* β-ZrF$_4$(100) with one extra ZrF$_4$ unit, reaction Zr* + 4 F* + HBr(g) → ZrF3Br(g) + HF(g) at the added Zr atom (originally bonded to 6 F), 1.54 nm² surface cell: RPBE//r2SCAN+rVV10 (remark: r2SCAN+rVV10 missed its lab check on which materials etch) overall reaction energy per removed atom 0.02 eV
* hexagonal lanthanum oxide, vacancy-Zr pair ($\mathrm{V_{O}}$–$\mathrm{Zr_{La}}$), charge 0, spin 1/2, on the O site with 4 La at a mean 2.39 Å, about Cs symmetry, nucleus: La with 7 O at 2.37 to 2.88 Å, 3.62 Å from the atom with the most spin, mean of 2 alike: DD-PBE0 on HSE06 geometries (remark: this charge is never the stable one) atomic spin population (Voronoi partitioning) 0.041 electrons
* amorphous SiO2 with 4.1 OH per nm², band of the O-H stretch of weakly hydrogen-bonded OH bonded to Si (one mode per cell) at the reacting site after the step O-H* + O-Ru(EtCp)* → (O)2Ru* + EtCpH (earlier: Ru(EtCp)(dmpd) binds at O-H and loses dmpd as Hdmpd; dmpd = 2,4-dimethylpentadienyl), 1.5 nm² cell: rev-vdW-DF2 (remark: not checked against measurements; one small patch, and a learned potential made the glass; the product may have lower forms) infrared band strength per cell for out-of-plane polarisation 51 km/mol
* single Si adatom on Si(100)-(2×1), with one Cl on each dimer atom: r2SCAN+rVV10 (remark: this method missed its lab check on barriers; a lower site may have been missed; the adatom is metastable, as it's lower once it enters or rearranges the surface; it may sink or react before it hops; may depend on the cell and k-mesh; assumes that the spin changes freely along the path) E$_a$ for hopping along the second-fastest diffusion direction 1.515 eV
* adsorbed WCl$_5$ on tetragonal WSi$_2$(112) (Si termination, 6.4 Cl/nm² preadsorbed), surface cell area 1.24 nm²: rev-vdW-DF2 (remark: the surface itself rearranges; the layer has a lower arrangement that the search missed; may include a further rebuilding of the surface) nearest surface Si distance from adsorbate Cl 2.29 Å, longest W-Cl bond length in the adsorbate 2.57 Å
* single Pt adatom at a type-A step edge (square microfacet) of Ag(111): transition-state theory on r2SCAN+rVV10 (remark: this method missed its lab check on barriers; the adatom is metastable, as it's lower once it enters or rearranges the surface; the prefactor is assumed, and may be tenfold off; only a scale, as the barrier is under 3 kT) push-out rate per path for descending the step at 25 °C 9.1e+10 s⁻¹, push-out rate per path for descending the step at 100 °C 1.6e+11 s⁻¹, push-out rate per path for descending the step at 250 °C 2.9e+11 s⁻¹, push-out rate per path for descending the step at 400 °C 4.1e+11 s⁻¹
* SrTiO$_3$/SrZrO$_3$ superlattice (perovskite structure, (110) orientation), 2/2 SL, zero-stress cell, space group 7 (Pc), pseudocubic frame, a ≤ b, single domain at 0 K, mechanically clamped: r2SCAN+rVV10 with PBEsol's Born charges and ε∞ (remark: this method missed its lab check; the cell is polar, so this may be a frozen ferroelectric's response; omits the quantum motion that keeps real SrTiO3 non-polar) mean static dielectric constant ε$_0$ 54.1, out-of-plane ε$_s$ 71.6, static dielectric constant along a 66.3, total (electronic + ionic) dielectric constant along b 66.3, static dielectric constant along c 29.8
* cubic yttrium oxide in Ia$\bar{3}$, F-Ca pair ($\mathrm{F_{O}}$–$\mathrm{Ca_{Y}}$), charge -1, spin 1/2, on the Y site with 6 O at a mean 2.28 Å, about C1 symmetry, nucleus: Y with 5 O at 2.23 to 2.35 Å and 1 F at 2.34 Å, with the most spin: HSE06 atomic spin population (Voronoi partitioning) 0.151 electrons, s-orbital spin population in the atom's PAW sphere 0.008 electrons, site-projected net spin of p character (PAW sphere) 0.026 electrons, integrated d spin density inside the atomic PAW sphere 0.071 electrons, f-orbital spin population in the atom's PAW sphere 0.004 electrons
* HF-adsorbed fluorinated m-HfO$_2$($\bar{1}$11) (rearranged, with surface F, 0.8 HF/nm²), 1.31 nm² surface cell: r2SCAN+rVV10 (remark: a rebuilt layer, which a real surface needn't reach) VBM of the upper half of the slab vs. vacuum -9.51 eV, E$_{LUMO}$ − E$_{vac}$ for the upper half of the slab -3.98 eV
* 4H-SiC in P63mc, B on C's site next to interstitial F, 4H polytype, charge -1, spin 1/2, on the quasi-cubic site of C, about Cs symmetry, nucleus: C with 4 Si at 1.87 to 1.89 Å, 3.02 Å from the atom with the most spin, mean of 2 alike: HSE06 (remark: this charge is never the stable one) principal ¹³C hyperfine coupling constant of smallest magnitude 8.33 MHz, intermediate-magnitude principal value of the ¹³C hyperfine tensor 8.40 MHz, largest-magnitude principal value of the ¹³C hyperfine tensor 18.6 MHz, core-polarization contribution to the ¹³C isotropic hyperfine coupling constant -3.22 MHz
* one Ca atom on free-standing graphene with a divacancy whose 4 rim atoms are replaced by N and O in turn: RPBE on r2SCAN+rVV10 geometries (remark: not checked against measurements; leaving the opening costs more) penetration barrier through the sheet from the landing site 1.32 eV
* a-Si$_4$O$_5$N$_2$, reaction Si-O + HCl → Si-Cl + H-O of one molecule with one Si-O bond, one representative site, d(Si–O) = 1.62 Å, ∠Si–O–Si = 124°, attacked Si bound to 3 O + 1 N, leaving O to 2 Si: r2SCAN on r2SCAN+rVV10 geometries (remark: barely checked against measurements; a learned potential made the glass; probably about 0.2 eV too low, to judge by coupled cluster on molecules; the attacked bond doesn't fully break) E$_{TS}$ (vs. free gas + empty glass) 2.02 eV, activation energy relative to the molecule's lowest-energy state next to the bond 1.82 eV
* Si$_{0.5}$Ge$_{0.5}$(100)-(2×1):H with one H per dimer atom, surface Si atom (bonded to 2 Si and Ge, and to Sn of the adsorbate; 0.1 Å below the adsorbate-free surface's top heavy atom) beside the adsorbed product of the step Si-H* + Sn(NMe2)4 → Si-Sn(NMe2)3* + HNMe2, adsorbate coverage of 0.82 per nm²: PBEsol ΔSCF on r2SCAN+rVV10 geometries (remark: its lab check passed, but had no case like this; one random arrangement of the alloy; the product may have lower forms) E$_B$(Si 2p3/2) (adsorbate-free surface E$_{vac}$ = 0, calibrated to one experimental line) 104.14 eV, Si 2p3/2 core-level shift with respect to the substrate line 0.06 eV
* gaseous SiH2ClBr, name: bromochlorosilane: binary-encounter-Bethe (BEB) theory on G0W0 levels//ωB97X-D3(BJ) (remark: not checked against measurements) Maxwellian-averaged ionization rate coefficient at an electron temperature of 2 eV 2.3e-16 m³/s, Maxwellian-averaged ionization rate coefficient at an electron temperature of 3 eV 2.2e-15 m³/s, Maxwellian-averaged ionization rate coefficient at an electron temperature of 5 eV 1.6e-14 m³/s, Maxwellian-averaged ionization rate coefficient at an electron temperature of 10 eV 8.4e-14 m³/s
* reaction Rh(acac)(cod)* + O* → Rh(CH3C(O)CHC(CH2)O)(cod)* + OH* on Rh(100), acac: acetylacetonate, cod: 1,5-cyclooctadiene: r2SCAN+rVV10//rev-vdW-DF2 (remark: this method puts whole depositions too far uphill; a bond is so stretched that an adsorbate may be little more than its pieces) reaction energy relative to isolated adsorbed species, without coadsorbate interactions -0.32 eV
* amorphous mixed oxide of indium, gallium and zinc in the atomic proportions 10:1:1, O atom (bonded to 3 In and 1 Zn; 2.64 Å from the defect) at an O vacancy with one H 2.5 Å away (charge -1; as H on metal; the missing O was bonded to 2 In and 1 Ga; the metals nearest to the vacant site are In at 1.4 Å, Ga at 1.6 Å, In at 2.2 Å, In at 3.2 Å and In at 3.5 Å): r2SCAN (remark: such values missed their lab check; a learned potential made the glass; metals trap two of the electrons, and in HSE06 such forms are almost never as stable as charge +1) ¹⁷O quadrupole coupling constant (C_Q) 3.35 MHz, EFG asymmetry parameter η 0.40
* reaction Cu(P(CH3)3)(acac)* + O* → Cu(P(CH3)3)* + CH3C(O)2CHC(CH3)O* on Cu(111), acac: acetylacetonate: optB88-vdW//rev-vdW-DF2 (remark: the same calculation in rev-vdW-DF2 missed its lab check; the saddle is only one stage's, and another may be higher; DFT didn't follow the whole path) transition-state energy relative to the separately adsorbed reactants 0.85 eV
* amorphous ternary oxide containing gallium and zinc in a mole ratio of 2 to 1, Ga atom (with a share of the trapped electrons; neighbours O at 1.91, 1.96 and 1.99 Å; nearest metal Zn at 2.46 Å; 1.59 Å from the defect) at an O vacancy (charge 0; the missing O was bonded to 2 Ga and 1 Zn; nearest metals Ga at 1.6 Å, Zn at 1.8 Å, Ga at 2.3 Å, Ga at 2.5 Å and Zn at 3.4 Å): HSE06 ΔSCF on r2SCAN geometries (remark: not checked against measurements; a learned potential made the glass) core-electron binding energy shift ΔCEBE of Ga 2p from the Ga mean in the defect-free film -0.72 eV
* H loss from cyclo[C(CHCH)CHCHCHCH]* to the surface, giving cyclo[C(CHC)CHCHCHCH]* + H*, on Al/Ru-terminated RuAl(110): harmonic transition-state theory on r2SCAN+rVV10//rev-vdW-DF2 (remark: the same calculation in rev-vdW-DF2 missed its lab check on barriers; the slab's lower magnetic state isn't used) log10 k$_f$(200 °C) in s⁻¹ 9.0, log10 k$_f$(300 °C) in s⁻¹ 9.7, log10 k$_f$(400 °C) in s⁻¹ 10.3, 300 °C reverse rate constant per site at unit coverages, log10(k/s⁻¹) 6.8
* RhAl (CsCl prototype), Σ3 (111)[1$\bar{1}$0] symmetric tilt grain boundary, Ag on Rh site, area per solute atom of 0.61 nm²: PBEsol (remark: not checked against measurements) energy of the solute at its most stable segregation site minus that on a substitutional site in bulk RhAl -1.21 eV
* amorphous ternary oxide containing indium and gallium in a mole ratio of 1 to 2, Ga atom (neighbours O at 1.84, 1.86 and 1.88 Å; H at 1.59 Å; nearest metal Ga at 2.97 Å; 1.59 Å from the defect) at an O vacancy holding one H (charge +1; as H on metal; the missing O was bonded to 3 Ga; nearest metals Ga at 1.9 Å, Ga at 1.9 Å, Ga at 2.6 Å, In at 3.2 Å and Ga at 3.3 Å): r2SCAN ΔSCF (remark: not checked against measurements; a learned potential made the glass; without the cell's charged background, about 0.2 eV higher per unit of positive charge) core-electron binding energy shift ΔCEBE of Ga 2p from the Ga mean in the defect-free film -0.11 eV
* half-monolayer (2×1) phase of O in triply coordinated sites on W(110), Cl atom (in Cl3Ti; bonded to Ti) of the adsorbed product of the step TiCl4 → TiCl3* + Cl*, adsorbate coverage of 0.88 per nm²: RPBE ΔSCF on r2SCAN+rVV10 geometries (remark: its lab check passed, but had no case like this; the product may have lower forms) Cl 2p3/2 core-level binding energy (CLBE, Fermi-level reference, aligned to one measured peak) 198.30 eV
* amorphous mixed oxide of indium, gallium and zinc in the atomic proportions 1:4:1, Zn atom (bonded to 4 O; to 5 O without the defect; 2.42 Å from the defect) at an O vacancy (charge +2; the missing O was bonded to 2 Ga and 2 Zn; nearest metals Ga at 2.0 Å, Zn at 2.4 Å, Ga at 2.8 Å, Zn at 2.9 Å and Zn at 3.3 Å): HSE06 on r2SCAN geometries (remark: such values missed their lab check; a learned potential made the glass) ⁶⁷Zn NMR quadrupolar coupling parameter C_Q -18.1 MHz
* amorphous ternary oxide containing indium and gallium in a mole ratio of 2 to 1, O atom (bonded to 3 In and 1 Ga at 1.85 to 2.28 Å), non-defective cell, melt-quench realization 6: LAK on r2SCAN geometries (remark: such values missed their lab check; a learned potential made the glass) ¹⁷O quadrupole coupling constant (C_Q) -3.00 MHz
* monoclinic zirconia in P2$_1$/c, Y-F pair ($\mathrm{Y_{Zr}}$–$\mathrm{F_{O}}$), defect charge -1, S = 1/2, O position (3 × Zr, d$_{avg}$ = 2.09 Å), ~C1 point symmetry: r2SCAN on HSE06 geometries spin population summed over all F atoms 0.01 electrons, spin population summed over all O atoms 0.30 electrons, spin population summed over all Y atoms 0.00 electrons, spin population summed over all Zr atoms 0.69 electrons
* the gas-phase dissociative electron attachment e⁻ + SbCl3(SMe2) → SbCl2(SMe2) + Cl⁻: ωB97M-V//ωB97X-D3(BJ) (remark: not checked against measurements) reaction threshold energy from thermochemistry at 0 K -0.18 eV
* amorphous Si2N2O, reaction Si-O + H2S → Si-SH + H-O of one molecule with one Si-O bond, at one 1.61 Å bond picked as typical, with the attacked Si bonded to 1 O and 3 N, and the leaving O to 2 Si at an angle of 163° to the bond: transition-state theory on r2SCAN+rVV10 (remark: not checked against measurements; a learned potential made the glass; other bonds change too; the highest of 2 saddles; a higher saddle may lie on the way; no tunnelling or back reaction) log10 per-bond rate (s⁻¹, equilibrated with 1 bar of gas, 400 °C) -23.1, log10 per-bond rate (s⁻¹, equilibrated with 1 bar of gas, 900 °C) -11.5
* a-As$_2$Se$_3$, one HF molecule, at the limiting aperture of a single model cell, centered 2.24 Å from the closest atom of the undeformed glass, with a nearest contact of 2.04 Å from diffusant H to network Se: r2SCAN on r2SCAN+rVV10 geometries (remark: not checked against measurements; a learned potential made the glass; a lower path may be missing) activation energy for permeation, from the gas phase to the top of the easiest path through the glass 0.42 eV, energy barrier for diffusion along the easiest path through the glass (highest point minus lowest-energy site) 0.81 eV
* amorphous In-Zn oxide (In:Zn = 1:2), In atom (bonded to 6 O; 3.38 Å from the defect) at interstitial H (charge -1; as H on metal; nearest metals Zn at 1.6 Å, Zn at 1.9 Å, In at 2.2 Å, Zn at 3.0 Å and In at 3.4 Å): HSE06 on r2SCAN geometries (remark: such values missed their lab check, which had only other elements; a learned potential made the glass; usually not the lowest form at this charge) ¹¹⁵In quadrupole coupling C_Q (eQV_zz/h) -215 MHz
* α-gallium nitride, Sc-Mn pair ($\mathrm{Sc_{Ga}}$–$\mathrm{Mn_{Ga}}$), charge 0, spin 2, about Cs symmetry, nucleus: Ga with 4 N at 1.94 to 1.96 Å, 3.12 Å from the atom with the most spin, mean of 2 alike: r2SCAN on HSE06 geometries (remark: the isotropic part lacks core polarization; in a test radical the isotropic part was over 25% off the all-electron value) gallium-69 contact hyperfine constant 12.4 MHz, ⁶⁹Ga anisotropic hyperfine parameter b (A∥ = a + 2b) 0.71 MHz
* alpha-gallium oxide in R$\bar{3}$c, substitutional Sr on the Ga site ($\mathrm{Sr_{Ga}}$): HSE06 (remark: the carriers may be the host's own; a charge may not be stable; a further charge may be stable; not checked against measurements) most positive stable charge state 3 e
* reaction MoO2(acac)2* → MoO2(CH3C(O)CHC(CH2)O)(acac)* + H* on Mo(321) precovered with 7.8 O per nm², 1.67 nm² cell, acac: acetylacetonate: optB88-vdW//rev-vdW-DF2 (remark: the same calculation in rev-vdW-DF2 missed its lab check on clean surfaces' barriers) barrier height from the adsorbed reactant to the transition state 0.72 eV, saddle-point energy with respect to the gaseous reactant -3.13 eV